Computed values

According to DFT-r2SCAN, 211 MAX phase V₂AlC (-1% isotropic strain within the (0001) plane) has an ε_⊥ (normal to the (0001) plane) of 0.603 %. According to DFT-PBE, trigonal zirconium niobium oxide Zr₂NbO₆ (P3̄m1) (+1% isotropic strain within the (0001) plane) has an ε_⊥ (normal to the (0001) plane) of -1.310 %. At the DFT-PBEsol level, hexagonal chromium manganese nickel arsenide CrMnNi₂As₂ (P6̄2m) (+1% isotropic strain within the (0001) plane) shows an ε_⊥ (normal to the (0001) plane) of -1.064 %. At the DFT-r2SCAN level, CoNi2Cu2 (R3m) (-1.5% biaxial strain in the (0001) plane) shows an ε_⊥ (normal to the (0001) plane) of 0.910 %.